| crystal | space group | case | functional | net moment [μB per atom] |
|---|---|---|---|---|
| CoAg₂Cu | P4/mmm | - | HSE06 | 0.55 |
| VPd₃ | Pm3̄m | up-up-down-down magnetic structure | WC | 0.00 |